First-principles data

monoclinic B1 Bi1 F10 Sr1 [P2$_{1}$/c, #14]
functional: r2SCAN
elastic constant (C46): -0.5 GPa